Crystal & Space group & Method & Magnetic moment per atom [μB/atom] \\
\hline
NaNi3B2 & P6222 & DFT (r2SCAN) & 0.00 \\